Crystal & Space group & Case & Theory & E$_{vac}$ − E$_{CBM}$ [eV] \\
\hline
monoclinic GaAlO3 & C2/m & (100) surface, 11.7 Å film & PBE+D3 & 3.71 \\
(100)-oriented GeSiN$_{2}$O surface & P2$_{1}$ & slab thickness = 9.7 Å & DFT-PBE & 3.98 \\